Calculated properties

Rb2PtC2 (P-3m1)
functional: r2SCAN
magnetic moment: 0.00 μB/atom

silver cadmium indium selenide (AgCdInSe$_{3}$) (Cm, No. 8)
functional: r²SCAN+rVV10
magnetic moment: 0.00 μB/atom